| crystal | symmetry | method | result |
|---|---|---|---|
| Cu2MoO5 | C2/m | r2SCAN+U | phonon mean free path at 50% cumulative lattice thermal conductivity at room temperature (BTE, r2SCAN+U) 10.1 nm; Γ_4ph/Γ_total of heat-carrying phonons at room temperature (r2SCAN+U, BTE) 26.0 %; r2SCAN+U isotope effect P = κ_pure/κ_nat − 1 on the lattice thermal conductivity at room temperature 0.33 % |
| Mg3NiO4 | Pm-3m | r2SCAN+U | phonon mean free path at 50% cumulative lattice thermal conductivity at room temperature (BTE, r2SCAN+U) 197.4 nm; Γ_4ph/Γ_total of heat-carrying phonons at room temperature (r2SCAN+U, BTE) 6.0 % |
| Ca2Cu3O5 | Cmmm | r2SCAN+U | phonon mean free path at 50% cumulative lattice thermal conductivity at room temperature (BTE, r2SCAN+U) 8.6 nm; Γ_4ph/Γ_total of heat-carrying phonons at room temperature (r2SCAN+U, BTE) 15.6 % |
| VSiO₃ | C2/c | r2SCAN+U | phonon mean free path at 50% cumulative lattice thermal conductivity at room temperature (BTE, r2SCAN+U) 84.7 nm; Γ_4ph/Γ_total of heat-carrying phonons at room temperature (r2SCAN+U, BTE) 3.0 % |
| Ti₁₂Cu₉Er₂O₃₆ | P-3 | r2SCAN+U | phonon mean free path at 50% cumulative lattice thermal conductivity at room temperature (BTE, r2SCAN+U) 2.4 nm; Γ_4ph/Γ_total of heat-carrying phonons at room temperature (r2SCAN+U, BTE) 13.4 % |
| trirutile Ta₂NiO₆ | - | r2SCAN+U | phonon mean free path at 50% cumulative lattice thermal conductivity at room temperature (BTE, r2SCAN+U) 16.5 nm; Γ_4ph/Γ_total of heat-carrying phonons at room temperature (r2SCAN+U, BTE) 15.0 % |
| CuNb2O6 | Pbcn | r2SCAN+U | phonon mean free path at 50% cumulative lattice thermal conductivity at room temperature (BTE, r2SCAN+U) 19.3 nm; Γ_4ph/Γ_total of heat-carrying phonons at room temperature (r2SCAN+U, BTE) 7.2 % |
| LiVHP₂O₈ | Pc | r2SCAN+U | phonon mean free path at 50% cumulative lattice thermal conductivity at room temperature (BTE, r2SCAN+U) 30.8 nm; Γ_4ph/Γ_total of heat-carrying phonons at room temperature (r2SCAN+U, BTE) 14.0 % |
| CoZn₄O₅ | P3m1 | r2SCAN+U | phonon mean free path at 50% cumulative lattice thermal conductivity at room temperature (BTE, r2SCAN+U) 89.6 nm; Γ_4ph/Γ_total of heat-carrying phonons at room temperature (r2SCAN+U, BTE) 15.0 % |
| A-site-ordered perovskite Sn₄Cu₃SrO₁₂ | - | r2SCAN+U | phonon mean free path at 50% cumulative lattice thermal conductivity at room temperature (BTE, r2SCAN+U) 75.4 nm; Γ_4ph/Γ_total of heat-carrying phonons at room temperature (r2SCAN+U, BTE) 5.0 % |
| perovskite CrScO₃ | - | r2SCAN+U | phonon mean free path at 50% cumulative lattice thermal conductivity at room temperature (BTE, r2SCAN+U) 19.9 nm; Γ_4ph/Γ_total of heat-carrying phonons at room temperature (r2SCAN+U, BTE) 15.0 % |
| Ni₂MnTi₃P₆O₂₄ | R3 | r2SCAN+U | phonon mean free path at 50% cumulative lattice thermal conductivity at room temperature (BTE, r2SCAN+U) 38.9 nm; Γ_4ph/Γ_total of heat-carrying phonons at room temperature (r2SCAN+U, BTE) 13.1 % |
| Cr₂PbSeO₈ | Cmmm | r2SCAN+U | phonon mean free path at 50% cumulative lattice thermal conductivity at room temperature (BTE, r2SCAN+U) 42.2 nm; Γ_4ph/Γ_total of heat-carrying phonons at room temperature (r2SCAN+U, BTE) 9.0 % |
| Sr3Cu2O5 | Immm | r2SCAN+U | phonon mean free path at 50% cumulative lattice thermal conductivity at room temperature (BTE, r2SCAN+U) 27.4 nm; Γ_4ph/Γ_total of heat-carrying phonons at room temperature (r2SCAN+U, BTE) 4.8 % |
| trirutile Cr₂TeO₆ | - | r2SCAN+U | phonon mean free path at 50% cumulative lattice thermal conductivity at room temperature (BTE, r2SCAN+U) 125.9 nm; Γ_4ph/Γ_total of heat-carrying phonons at room temperature (r2SCAN+U, BTE) 3.0 % |
| NiSeO₄ | Cmcm | r2SCAN+U | phonon mean free path at 50% cumulative lattice thermal conductivity at room temperature (BTE, r2SCAN+U) 38.4 nm; Γ_4ph/Γ_total of heat-carrying phonons at room temperature (r2SCAN+U, BTE) 4.2 % |
| WCuO₃F₂ | P2₁/m | r2SCAN+U | phonon mean free path at 50% cumulative lattice thermal conductivity at room temperature (BTE, r2SCAN+U) 6.6 nm; Γ_4ph/Γ_total of heat-carrying phonons at room temperature (r2SCAN+U, BTE) 17.3 % |
| NiSO4 | Cmcm | r2SCAN+U | phonon mean free path at 50% cumulative lattice thermal conductivity at room temperature (BTE, r2SCAN+U) 26.9 nm; Γ_4ph/Γ_total of heat-carrying phonons at room temperature (r2SCAN+U, BTE) 7.4 %; r2SCAN+U isotope effect P = κ_pure/κ_nat − 1 on the lattice thermal conductivity at room temperature 1.82 % |
| FeCu₂O₄ | Imma | r2SCAN+U | phonon mean free path at 50% cumulative lattice thermal conductivity at room temperature (BTE, r2SCAN+U) 65.8 nm; Γ_4ph/Γ_total of heat-carrying phonons at room temperature (r2SCAN+U, BTE) 8.9 %; r2SCAN+U isotope effect P = κ_pure/κ_nat − 1 on the lattice thermal conductivity at room temperature 0.33 % |
| Mn₂Co₂MgO₈ | Imm2 | r2SCAN+U | phonon mean free path at 50% cumulative lattice thermal conductivity at room temperature (BTE, r2SCAN+U) 159.6 nm; Γ_4ph/Γ_total of heat-carrying phonons at room temperature (r2SCAN+U, BTE) 1.8 % |
| Ni₃ZnB₄O₁₀ | P1 | r2SCAN+U | phonon mean free path at 50% cumulative lattice thermal conductivity at room temperature (BTE, r2SCAN+U) 25.0 nm; Γ_4ph/Γ_total of heat-carrying phonons at room temperature (r2SCAN+U, BTE) 15.0 % |
| Cu₂MgP₂O₈ | P1 | r2SCAN+U | phonon mean free path at 50% cumulative lattice thermal conductivity at room temperature (BTE, r2SCAN+U) 50.0 nm; Γ_4ph/Γ_total of heat-carrying phonons at room temperature (r2SCAN+U, BTE) 9.0 % |
| SnMnF₆ | R-3 | r2SCAN+U | phonon mean free path at 50% cumulative lattice thermal conductivity at room temperature (BTE, r2SCAN+U) 11.8 nm; Γ_4ph/Γ_total of heat-carrying phonons at room temperature (r2SCAN+U, BTE) 18.9 % |
| WNiO₄ | P2/c | r2SCAN+U | phonon mean free path at 50% cumulative lattice thermal conductivity at room temperature (BTE, r2SCAN+U) 37.9 nm; Γ_4ph/Γ_total of heat-carrying phonons at room temperature (r2SCAN+U, BTE) 4.0 % |